DFT (PBEsol) predicts that a Nb_W center in WMoO₆ (tungsten molybdenum oxide) (space group P4/nmm, no. 129) (1 of 4 replaced) (remark: doubtful: the moment doesn't fit the electron count, so bands are partly filled on this k-mesh) has a net spin moment of the cell of 0.528 μB and a largest spin moment on one atom of 0.062 μB.

DFT-LDA gives ScInN₂ (scandium indium nitride) (space group P-6m2, no. 187) a calculated widest gap near the Fermi level of 0.243 eV and a calculated gap between filled and empty levels of 0.243 eV.

r2SCAN meta-GGA predicts that a Hf_V center in ZnV₂O₆ (zinc vanadium oxide) (space group C2, no. 5) (1 of 8 replaced) (remark: doubtful: it includes the strain energy of another functional's geometry) has a substitution energy of 0.13 eV.

DFT (PBEsol) gives a (10-10) slab of MnNiTe₂ (manganese nickel telluride) (space group P-3m1, no. 164) (film 6.9 angstroms in thickness) a net magnetic moment of 0.85 μB/atom.

DFT (PBE) gives a Cd_Cr center in CuAlCr₄S₈ (copper aluminum chromium sulfide) (space group I-4m2, no. 119) (1 of 8 replaced) a calculated gap between filled and empty levels of 0.000 eV.

HSE06@PBE gives a (010) slab of MgBe₃O₄ (magnesium beryllium oxide) (space group Cm, no. 8) (film 4.3 angstroms in thickness) an ionization energy of 7.14 eV.

r2SCAN meta-GGA predicts that ScTaO₄ (scandium tantalum oxide) (space group I-4m2, no. 119) has a calculated smallest direct gap of 3.501 eV.

DFT (PBEsol) predicts that a (001) film of Ag (about 10 Å thick) has a work function of 4.32 eV.

WC predicts that a (010) slab of Ge₂BiSbTe₅ (space group Cm, no. 8) (film 12.1 angstroms in thickness) has a calculated band gap of 0.66 eV.

DFT (PBE) gives Hg3Li (space group P63/mmc) a volume of 22.5 Å³/atom.

PET-OMAD-S (machine-learned potential) predicts that TiTa₂Si₆ (titanium tantalum silicide) (space group C222, no. 21) has a volume of 14.2 Å³/atom.

DFT (PBE) gives a neutral Li_Pb center (next to 13 Li and 1 Pb) in Li₇Pb₂ intermetallic (space group Cmmm, no. 65) (36-atom host supercell) a density of states within about 0.4 eV of the Fermi level of 0.240 states/eV per atom.

DFT (PBEsol) gives a (111) slab of bcc In (film 14.3 angstroms in thickness) (remark: doubtful) a density of states within about 0.2 eV of the Fermi level of 0.430 states/eV per atom.

DFT (PBEsol) predicts that GeC₃ (space group P-4m2, no. 115) has a bulk modulus of 268 GPa.

SevenNet-l3i5 (machine-learned potential) predicts that SnGe₃O₄ (space group I4mm, no. 107) (remark: doubtful: it includes the strain energy of another functional's geometry) has an energy of mixing from SnO and GeO in the P4/nmm structure of 2.853 meV/atom.

r2SCAN meta-GGA predicts that BaSn₅ intermetallic (space group P6/mmm, no. 191) has a density of states within about 0.4 eV of the Fermi level of 0.461 states/eV per atom.

DFT (PBEsol) gives a neutral Zr vacancy in ZrSiO4 (space group I41/amd) (36-atom cell, from the pure elements) (remark: doubtful) a formation energy of 18.31 eV.

RPBE+D3 gives a (100) slab of rutile-type SiO₂ (film 10.5 angstroms in thickness) (remark: doubtful: it includes the strain energy of another functional's geometry) a surface energy of 1.30 J/m2. As measured, SiO2 (amorphous) has a mean surface energy of 0.27 J/m² (surface enthalpy).

rev-vdW-DF2 gives a substitutional vanadium impurity at the lead site in TiPbS₂Se₂ (space group P3m1, no. 156) (1 of 4 replaced) a lattice constant a of 3.642 Å, a mean distance from the doped site to its 6 nearest neighbours of 2.433 Å and a change in volume per atom of -1.791 %.

PBE+D3(BJ) predicts that a neutral Alᵢ center in Al₂TeSe (space group R3m, no. 160) (28-atom host supercell) has a calculated widest gap near the Fermi level of 0.899 eV and a calculated gap between filled and empty levels of 0.000 eV.

DFT-LDA predicts that a (11-20) slab of hexagonal MnTe (film 4.2 angstroms in thickness) (remark: not the ground state) has a density of states within about 0.4 eV of the Fermi level of 0.902 states/eV per atom, a spin polarisation near the Fermi level of 6.07 % and a largest spin moment on one atom of 3.853 μB.

DFT (PBE) gives a (110) slab of TaNbGa₆ intermetallic (space group Cmme, no. 67) (film 11.5 angstroms in thickness) a work function of 4.25 eV.

DFT (PBE) gives a two-dimensional (2D) nanosheet of RuOCl₂ (-1% in-plane biaxial strain) a work function of 5.63 eV.

DFT (PBE) predicts that the (110) surface of Ta2VC3 (space group I4/mmm) (8.8 Å film) has a surface energy of 1.43 J/m2.